| Crystal | Case | Functional | Remark | In 1s BE shift (initial state only) vs. mean In BE of the defect-free film [eV] | In 1s binding energy shift in the initial-state approximation, relative to the same atom without the defect [eV] |
|---|---|---|---|---|---|
| non-crystalline InGaZnO4 | In atom (bonded to 6 O; 3.84 Å from the defect) at an O vacancy (charge +2; the missing O was bonded to 1 In, 1 Ga and 2 Zn; nearest metals Zn at 1.9 Å, Ga at 2.1 Å, Zn at 2.5 Å, In at 3.0 Å and Ga at 3.1 Å) | r2SCAN | not checked against measurements; a learned potential made the glass; without the cell's charged background, about 0.2 eV higher per unit of positive charge; with the core hole its sign may differ | -0.18 | 0.29 |